{"compound": "Ba4SbSe2", "space_group": "I4_1/amd", "method": "r2SCAN+rVV10", "magnetic moment on the barium atom [μB]": 0.05}
{"compound": "Rb2NiFeSe4", "space_group": "Fddd", "method": "r2SCAN+rVV10", "magnetic moment on the nickel atom [μB]": -1.14, "magnetic moment on the iron atom [μB]": 3.22, "magnetic moment on the selenium atom [μB]": -0.03}
{"compound": "GdPuO4", "space_group": "I4_1/amd", "method": "r2SCAN", "magnetic moment on the gadolinium atom [μB]": 6.87, "magnetic moment on the plutonium atom [μB]": 2.96, "magnetic moment on the oxygen atom [μB]": -0.07}
{"compound": "LiAgRhF6", "space_group": "P-31c", "method": "r2SCAN", "magnetic moment on the silver atom [μB]": 0.28, "magnetic moment on the rhodium atom [μB]": 0.35, "magnetic moment on the fluorine atom [μB]": 0.05}
{"compound": "CuAl6(PO4)4(OH)8·4H2O", "space_group": "P-1", "method": "r2SCAN", "magnetic moment on the copper atom [μB]": 0.69}
{"compound": "Eu2HI2F", "space_group": "P-4m2", "method": "r2SCAN+rVV10", "magnetic moment on the europium atom [μB]": 6.74}
{"compound": "V2NiPt5", "space_group": "Pbam", "method": "r2SCAN", "magnetic moment on the vanadium atom [μB]": 1.65, "magnetic moment on the nickel atom [μB]": -0.66}
{"compound": "TlCoSbCl6", "space_group": "P312", "method": "r2SCAN+U+rVV10", "magnetic moment on the cobalt atom [μB]": 2.68, "magnetic moment on the chlorine atom [μB]": 0.03}